r2SCAN gives tantalum impurity at the Σ5 (210)[001] symmetric tilt boundary in fcc iridium (substitutional solute on the Ir site, 6.05 atoms nm⁻²) a shortest Ta-Ir contact of 2.61 Å, a tantalum solute charge by Bader partitioning of 1.75 e and an additional expansion perpendicular to the boundary plane vs. the clean boundary of 0.08 Å.